Calculated properties

[transition-state theory on optB88-vdW//r2SCAN+rVV10] methylated amorphous SiO₂ with 2.8 × 10¹⁴ Si-CH₃/cm² and 1.4 × 10¹⁴ OH/cm² (SiOCH model), reaction OH* + BuSH → SBu* + H2O (BuSH = butanethiol), A = 1.45 nm², P = 10 Pa (remark: r2SCAN+rVV10 missed its lab check on sticking probabilities; one patch of a glass that a learned potential made; the slab may have a lower form; with estimated vibrations): log10 of the site-normalised net rate (s⁻¹) at 150 °C, parallel reactions not considered = -11.5, log10 of the site-normalised net rate (s⁻¹) at 250 °C, parallel reactions not considered = -9.5, log10 of the site-normalised net rate (s⁻¹) at 350 °C, parallel reactions not considered = -8.2, log10 of the site-normalised net rate (s⁻¹) at 450 °C, parallel reactions not considered = -7.2
[transition-state theory on r2SCAN+rVV10] Cu2O(100) with 5.6 bridging OH per nm² (a model of copper's native oxide), reaction C2H3O2* + H2 → AcOH + H* at a full inhibitor layer of acetic acid (bound by AcOH + OH* → C2H3O2* + H2O; 5.6 per nm²), 1.43 nm² cell, gas at 10 Pa (remark: this method missed its lab check on layers' densities and losses; a lower path may exist; the reference surface relaxed to a lower form): log10 of the site-normalised net rate (s⁻¹) at 150 °C, parallel reactions not considered = -6.4, log10 of the site-normalised net rate (s⁻¹) at 250 °C, parallel reactions not considered = -4.7, log10 of the site-normalised net rate (s⁻¹) at 350 °C, parallel reactions not considered = -3.6, log10 of the site-normalised net rate (s⁻¹) at 450 °C, parallel reactions not considered = -2.8
[transition-state theory on HSE06-D3(BJ)//r2SCAN+rVV10] a-Al₂O₃ slab with 7.2 surface OH per nm², reaction [C2H5S]* + Mo(CO)6 → [C2H5S]Mo(CO)5* + CO at a full inhibitor layer of ethanethiol (bound by EtSH + OH* → C2H5S* + H2O; 4.5 per nm²), A = 1.11 nm², P = 10 Pa (remark: not checked against measurements; one patch of a glass that a learned potential made; the slab has a lower form; with estimated vibrations): log10 of the site-normalised net rate (s⁻¹) at 150 °C, parallel reactions not considered = -8.8, log10 of the site-normalised net rate (s⁻¹) at 250 °C, parallel reactions not considered = -7.1, log10 of the site-normalised net rate (s⁻¹) at 350 °C, parallel reactions not considered = -5.9
[transition-state theory on rev-vdW-DF2//r2SCAN+rVV10] bare W(110), reaction SiH2I2 → SiH2I* + I* at a full inhibitor layer of (dimethylamino)trimethylsilane (bound by SiMe3(NMe2) → SiC5H14N* + ½ H2; 2.0 per nm²), less one molecule per cell,, 1.48 nm² cell, gas at 10 Pa (remark: not checked against measurements; an upper limit; other bonds change too; with estimated vibrations): log10 of the site-normalised net rate (s⁻¹) at 250 °C, parallel reactions not considered = 4.1, log10 of the site-normalised net rate (s⁻¹) at 400 °C, parallel reactions not considered = 4.1, log10 of the site-normalised net rate (s⁻¹) at 550 °C, parallel reactions not considered = 4.0
[transition-state theory on rev-vdW-DF2//r2SCAN+rVV10] bare TiN(100), reaction [C4H10O3P]* + Ru(tmm)(CO)3 → [C4H10O3P]Ru(tmm)(CO)2* + CO (Ru(tmm)(CO)3 = tricarbonyl(trimethylenemethane)ruthenium) at a full inhibitor layer of butylphosphonic acid (bound by BuPO3H2 → PC4H10O3* + ½ H2; 5.6 per nm²), less one molecule per cell,, 1.78 nm² cell, gas at 10 Pa (remark: not checked against measurements; from a constrained structure, not a true saddle; the final products' energy is unknown; with estimated vibrations): log10 of the site-normalised net rate (s⁻¹) at 150 °C, parallel reactions not considered = -48.4, log10 of the site-normalised net rate (s⁻¹) at 250 °C, parallel reactions not considered = -39.6, log10 of the site-normalised net rate (s⁻¹) at 350 °C, parallel reactions not considered = -33.6
[transition-state theory on rev-vdW-DF2//r2SCAN+rVV10] Si0.5Ge0.5(100), with OH on each dimer's Si and H on its Ge, on alternate sides of the row, reaction O-H* + SiMe3(NMe2) → O-SiMe3* + HNMe2 (SiMe3(NMe2) = (dimethylamino)trimethylsilane), A = 1.22 nm², P = 10 Pa (remark: this method missed its lab check on sticking probabilities; one random arrangement of the alloy): log10 of the site-normalised net rate (s⁻¹) at 150 °C, parallel reactions not considered = 0.3, log10 of the site-normalised net rate (s⁻¹) at 250 °C, parallel reactions not considered = -0.2, log10 of the site-normalised net rate (s⁻¹) at 350 °C, parallel reactions not considered = -0.5, log10 of the site-normalised net rate (s⁻¹) at 450 °C, parallel reactions not considered = -0.7
[transition-state theory on r2SCAN+rVV10] clean ruthenium (0001) surface, reaction AlMe2(OiPr) → AlMe(OiPr)* + Me* (AlMe2(OiPr) = isopropoxodimethylaluminium) at a full inhibitor layer of butanethiol (bound by BuSH → C4H9S* + ½ H2; 5.7 per nm²), A = 1.57 nm², P = 10 Pa (remark: not checked against measurements; an unconfirmed saddle; the inhibitors move aside, over an unknown barrier; the product can fall back, so it assumes a further step that takes 1 s; with estimated vibrations): log10 of the site-normalised net rate (s⁻¹) at 150 °C, parallel reactions not considered = -29.8, log10 of the site-normalised net rate (s⁻¹) at 250 °C, parallel reactions not considered = -27.1, log10 of the site-normalised net rate (s⁻¹) at 350 °C, parallel reactions not considered = -25.2
[transition-state theory on optB88-vdW//r2SCAN+rVV10] amorphous WO3 with 4.1 OH per nm² (a model of tungsten's native oxide), reaction [C2H3O2]* + MoO2Cl2 → Cl* + [C2H3O2]MoO2Cl at a full inhibitor layer of acetic acid (bound by AcOH + OH* → C2H3O2* + H2O; 3.4 per nm²), less one molecule per cell,, 1.46 nm² cell, gas at 10 Pa (remark: not checked against measurements; from a constrained structure, not a true saddle; one patch of a glass that a learned potential made; with estimated vibrations): log10 of the site-normalised net rate (s⁻¹) at 250 °C, parallel reactions not considered = -12.1, log10 of the site-normalised net rate (s⁻¹) at 400 °C, parallel reactions not considered = -9.5, log10 of the site-normalised net rate (s⁻¹) at 550 °C, parallel reactions not considered = -7.8